Within LAK on r2SCAN geometries, an O atom (bonded to 3 Ga; 2.76 Å from the defect) (the lower in coupling of 2 such) at an O vacancy holding one H (charge +1; as H on metal; the missing O was bonded to 3 Ga; nearest metals Ga at 1.9 Å, Ga at 2.2 Å, Ga at 2.6 Å, Ga at 2.7 Å and Ga at 2.9 Å) in amorphous form of Ga<sub>2</sub>O<sub>3</sub> (remark: such values missed their lab check; a learned potential made the glass) is found to have a quadrupole coupling C_Q of ¹⁷O of 4.34 MHz.
Within HSE06 on r2SCAN geometries, an O atom (bonded to 1 In and 2 Ga; 3.47 Å from the defect) at an O vacancy (charge +2; the missing O was bonded to 2 In and 1 Ga; nearest metals In at 2.1 Å, Ga at 2.2 Å, In at 2.5 Å, In at 2.9 Å and In at 3.1 Å) in amorphous In-Ga-O with In:Ga = 1:2 (remark: such values missed their lab check; a learned potential made the glass; includes a lasting rearrangement of the glass) is found to have a quadrupole coupling C_Q of ¹⁷O of 6.62 MHz.
An O atom (bonded to 1 In, 1 Ga and 1 Zn at 1.82 to 2.12 Å) in a-In–Ga–Zn–O with cation ratio In:Ga:Zn = 2:1:2 (quenched sample no. 7, free of defects) was studied in r²SCAN (remark: such values missed their lab check; a learned potential made the glass), where its quadrupole coupling C_Q of ¹⁷O equals 5.30 MHz and its field-gradient asymmetry η equals 0.26.
Within HSE06 on r2SCAN geometries, an O atom (bonded to 3 In at 2.04 to 2.12 Å) (the higher in coupling of 2 such) in amorphous In-Zn-O with In:Zn = 2:1 (quenched sample no. 3, free of defects) (remark: such values missed their lab check; a learned potential made the glass) is found to have a quadrupole coupling C_Q of ¹⁷O of 4.30 MHz.
Within r²SCAN, an O atom (bonded to 2 In, 1 Ga and 1 Zn; 2.78 Å from the defect) at an O vacancy (charge +2; the missing O was bonded to 1 In and 2 Ga; nearest metals Ga at 1.7 Å, Ga at 2.2 Å, In at 2.3 Å, Zn at 3.1 Å and In at 3.3 Å) in amorphous In-Ga-Zn oxide (In:Ga:Zn = 2:1:1) (remark: such values missed their lab check; a learned potential made the glass; includes a lasting rearrangement of the glass) is found to have a quadrupole coupling C_Q of ¹⁷O of 2.23 MHz and a field-gradient asymmetry η of 0.42.
An O atom (bonded to 2 Ga and 2 Zn at 1.87 to 2.10 Å) in amorphous Ga-Zn-O with Ga:Zn = 1:1 (quenched sample no. 8, free of defects) was studied in r²SCAN (remark: such values missed their lab check; a learned potential made the glass), where its quadrupole coupling C_Q of ¹⁷O equals -1.96 MHz and its field-gradient asymmetry η equals 0.81.
An O atom (bonded to 4 In; 2.94 Å from the defect) at interstitial H (charge -1; as a hydroxyl; nearest metals In at 2.6 Å, In at 2.6 Å, In at 3.0 Å, In at 3.0 Å and Ga at 3.2 Å) in amorphous In-Ga-O with In:Ga = 3:1 was studied in r²SCAN (remark: such values missed their lab check; a learned potential made the glass; it may ionize in a larger cell; metals trap two of the electrons, and in HSE06 such forms are almost never as stable as charge +1; includes a lasting rearrangement of the glass), where its quadrupole coupling C_Q of ¹⁷O equals -2.21 MHz and its field-gradient asymmetry η equals 0.76.
Within LAK on r2SCAN geometries, an O atom (bonded to 3 In and 1 Zn; 2.93 Å from the defect) at an O vacancy holding two H (charge +2; as one H on metal and a hydroxyl; the missing O was bonded to 2 In and 1 Zn; nearest metals Zn at 1.8 Å, In at 2.2 Å, In at 2.5 Å, In at 3.4 Å and In at 3.4 Å) in amorphous In-Zn-O with In:Zn = 5:1 (remark: such values missed their lab check; a learned potential made the glass) is found to have a quadrupole coupling C_Q of ¹⁷O of -1.54 MHz.
Within r²SCAN, an O atom (bonded to 2 In and 1 Zn; to 3 In and 1 Zn without the defect; 3.02 Å from the defect) at interstitial H (charge -1; as a hydroxyl; nearest metals In at 2.6 Å, In at 2.6 Å, In at 2.7 Å, In at 2.8 Å and In at 3.1 Å) in a-In–Ga–Zn–O with cation ratio In:Ga:Zn = 10:1:1 (remark: such values missed their lab check; a learned potential made the glass; it may ionize in a larger cell; metals trap two of the electrons, and in HSE06 such forms are almost never as stable as charge +1) is found to have a quadrupole coupling C_Q of ¹⁷O of 5.34 MHz and a field-gradient asymmetry η of 0.03.
An O atom (bonded to 3 Ga; to 4 Ga without the defect; 2.69 Å from the defect) at interstitial H (charge +1; as a hydroxyl; nearest metals Ga at 2.4 Å, Ga at 2.6 Å, Zn at 2.6 Å, Ga at 2.6 Å and Zn at 3.2 Å) in amorphous Ga-Zn-O with Ga:Zn = 2:1 was studied in LAK on r2SCAN geometries (remark: such values missed their lab check; a learned potential made the glass), where its quadrupole coupling C_Q of ¹⁷O equals 3.85 MHz.
An O atom (bonded to 1 In and 2 Zn at 1.91 to 2.09 Å) in amorphous In-Zn-O with In:Zn = 1:3 (quenched sample no. 6, free of defects) was studied in r²SCAN (remark: such values missed their lab check; a learned potential made the glass), where its quadrupole coupling C_Q of ¹⁷O equals 5.15 MHz and its field-gradient asymmetry η equals 0.32.
Within LAK on r2SCAN geometries, an O atom (bonded to 3 Ga; 3.76 Å from the defect) at interstitial H (charge -1; as a hydroxyl; nearest metals In at 2.7 Å, In at 2.9 Å, Ga at 3.1 Å, Ga at 3.2 Å and In at 3.2 Å) in a-In–Ga–Zn–O with cation ratio In:Ga:Zn = 1:2:1 (remark: such values missed their lab check; a learned potential made the glass; metals trap two of the electrons, and in HSE06 such forms are almost never as stable as charge +1; includes a lasting rearrangement of the glass) is found to have a quadrupole coupling C_Q of ¹⁷O of 4.57 MHz.
An O atom (bonded to 1 In, 1 Ga and 2 Zn; 2.94 Å from the defect) at an O vacancy holding one H (charge -1; as H on metal; the missing O was bonded to 1 In, 2 Ga and 1 Zn; nearest metals In at 1.6 Å, Ga at 2.0 Å, Ga at 2.1 Å, Zn at 2.7 Å and Ga at 3.5 Å) in a-In–Ga–Zn–O with cation ratio In:Ga:Zn = 2:3:1 was studied in HSE06 on r2SCAN geometries (remark: such values missed their lab check; a learned potential made the glass; it may ionize in a larger cell; metals trap two of the electrons, and in HSE06 such forms are almost never as stable as charge +1), where its quadrupole coupling C_Q of ¹⁷O equals -1.04 MHz.
Within HSE06 on r2SCAN geometries, an O atom (bonded to 1 In and 2 Ga at 1.81 to 2.12 Å) in amorphous In-Ga oxide (In:Ga = 1:1) (defect-free, quenched sample 7) (remark: such values missed their lab check; a learned potential made the glass) is found to have a quadrupole coupling C_Q of ¹⁷O of 5.60 MHz.
Within HSE06 on r2SCAN geometries, an O atom (neighbours Ga at 1.84 Å (which has 4 O), Ga at 1.89 Å (4 O), Ga at 1.92 Å (4 O); 2.33 Å from the defect) at an O vacancy (charge +2; the missing O was bonded to 3 Ga; nearest metals Ga at 1.9 Å, Ga at 2.2 Å, Ga at 2.3 Å, Ga at 3.0 Å and Ga at 3.5 Å) in amorphous Ga-Zn oxide (Ga:Zn = 5:1) (remark: such values missed their lab check; a learned potential made the glass) is found to have a quadrupole coupling C_Q of ¹⁷O of 6.57 MHz and a field-gradient asymmetry η of 0.53.
Within r²SCAN, an O atom (bonded to 1 In and 2 Ga; 3.23 Å from the defect) at an O vacancy (charge +2; the missing O was bonded to 3 Ga; nearest metals Ga at 1.8 Å, Ga at 2.0 Å, Ga at 2.3 Å, Ga at 2.5 Å and Ga at 3.2 Å) in amorphous In-Ga oxide (In:Ga = 1:5) (remark: such values missed their lab check; a learned potential made the glass; includes a lasting rearrangement of the glass) is found to have a quadrupole coupling C_Q of ¹⁷O of 5.47 MHz and a field-gradient asymmetry η of 0.35.